Computed values

Crystal  Symmetry  System  Functional  Work function [eV]
hexagonal AuPd2Sc3Mg3(10-10) surface  P-62m, hexagonal  6.2 Å film  HSE  3.4
LaRuIn4  Pmma  (001) surface, 14.8 Å film  GGA-PBEsol  3.4
orthorhombic Mo4TaTi(010) surface  Cmmm, orthorhombic  4.8 Å film  r²SCAN  3.6
tetragonal NiHfGe2(100) surface  P4/nmm, tetragonal  9.5 Å film  HSE  4.3
Nb2WMo6  C2/m  (001) surface, 9.8 Å film  GGA-PBEsol  3.7
tantalum dihydride  -  film with its surfaces parallel to the (111) planes, about 10 Å thick, with N for the outermost H  GGA-PBEsol  5.1
LaPdNiSb2  P4/nmm  (100) surface, 9.1 Å film  BEEF-vdW  4.2
tetragonal Zn3PdRh2(101) surface  P4/mmm, tetragonal  11.3 Å film  GGA-PBEsol  4.4